At the GW (G0W0@PBE) level, BeMgO2 (space group No. 156) (+1.5% [1-100] uniaxial strain) shows a calculated band-gap energy of 6.9 eV. At the r2SCAN+D3(BJ) level, TaYP2Cl2 (space group No. 187) shows a mean atomic volume of 21 Å3/atom. According to r2SCAN meta-GGA, Co4PtGe (space group P-6m2) has a mean atomic volume of 12 Å3/atom. At the DFT (PBE) level, NbOS (space group No. 31) shows a calculated band-gap energy of 0.0 eV. At the LDA+U level, ZrMnO2Br2 (space group No. 25) shows a largest local spin magnetic moment μ_spin of 4.184 Bohr magnetons. At the r2SCAN meta-GGA level, Al2AsSb (space group No. 156) shows an enthalpy of formation of -0.4 eV per atom. As measured, unstrained ZnSe (zincblende, F-43m) has a band gap of 2.67 eV. According to rev-vdW-DF2, ZnSe ((001) plane strained biaxially by +1.2%) has a calculated direct band gap of 1.081 eV. According to rev-vdW-DF2, Ge3Cl8 (space group No. 14) has an enthalpy of formation of -0.9 eV per atom. According to DFT-LDA, Y2In3GaN6 (space group Cm) has an orientationally averaged effective hole mass (harmonic average) of 1.482 m0. According to PBEsol+U, Na4CuPdF8 (space group P-1) has a largest local spin magnetic moment μ_spin of 0.763 Bohr magnetons. According to DFT-LDA, TaLi2Se2 (space group No. 115) has a D(E) averaged from about 0.2 eV below to about 0.2 eV above EF of 0.768 states/eV per atom. At the DFT-LDA level, Ru2PtAgAl4 (space group R-3m) shows a mean atomic volume of 14 Å3/atom. According to MACE-MPA-0 (machine-learned potential), L10 GaTi (space group No. 123) (uniaxial strain ∥ [001]: +2.4%, transverse dimensions constant) has an E(ε) − E(0) of 4.994 meV/atom and a uniaxial stress (tension positive) of 4.173 GPa. At the vdW-DF-cx level, Nb2TiHfO8 (space group No. 21) shows a largest local spin magnetic moment μ_spin of 0.501 Bohr magnetons. At the DFT (PBEsol) level, In4Se3 (space group No. 58) (under biaxial strain of +3.6% in the (001) plane, other dimensions fixed) shows an average nearest-neighbour interatomic distance of 2.739 Å, a shortest Se nearest-neighbour distance of 2.661 Å and a maximum first-shell bond length around selenium of 3.170 Å. At the SevenNet-0 (machine-learned potential) level, Ta6O13 (space group No. 12) ((001) plane strained biaxially by +2.4%) shows a mean atomic volume of 14 Å3/atom.